HgNi$_2$FeN in P4/mmm, in the unit cell of FeNi$_2$ZnN; SevenNet-l3i5 (machine-learned potential); lowest zone-center optical phonon frequency (negative if imaginary): 100.3 cm⁻¹
ordered GeS$_{1.75}$Te$_{0.25}$ in R3m; hybrid DFT (HSE06); lowest zone-center optical phonon frequency (negative if imaginary): 54.87 cm⁻¹